Simulation summary

With GGA-PBE, we obtain for Co2ZrSi2 [I4/mmm] (-3% biaxial strain in the (110) plane) a V/N of 13.0 Å^3/atom.